compound; system; functional; remark; surface energy σ [J m-2]
B2 MnPd; (1 1 0)-oriented surface, 13.0-Å-thick slab; LDA (VWN); "not the ground state; doubtful: it includes the strain energy of another functional's geometry"; 1.7